- Ba2SiO4 (P21/m, No. 11), (010) facet, 5.7-Å-thick slab: r2SCAN ionization potential 4.51 eV
- Cu2CsCl2I (P21/m, No. 11), (100) facet, 7.1-Å-thick slab: GAM ionization potential 4.41 eV
- Sr2AsI, (11-20) film, with a thickness of about 9 Å, orientation given in the ordered crystal's own axes: rev-vdW-DF2 ionization potential 3.61 eV
- ZnCu2SiO4 (C2/m, No. 12), (010) facet, 4.2-Å-thick slab: PBEsol ionization potential 4.88 eV
- GaS2 (P-1, No. 2), sheet, 1-layer: rVV10 ionization potential 5.26 eV
- MgBaF4 (Cmcm, No. 63), (010) facet, 7.2-Å-thick slab: PBEsol ionization potential 8.29 eV
- GaCl (C2/m), sheet, 2 layers: MS0 ionization potential 4.87 eV
- LaSF (P-6m2), (11-20) surface, 8.2 Å film: r2SCAN ionization potential 5.49 eV
- Bi2UO6 (P-3m1, No. 164), (11-20) facet, 7.7-Å-thick slab: r2SCAN+D4 ionization potential 5.48 eV
- BaH2TeO2F4 (Pmn21, No. 31), (100) facet, 12.3-Å-thick slab: PBEsol+D3(BJ) ionization potential 6.91 eV
- Pt2SnO6, sheet: sX-LDA ionization potential 9.08 eV
- AmOCl (P4/nmm), (100) surface, 3.9 Å film: PBEsol+U ionization potential 5.99 eV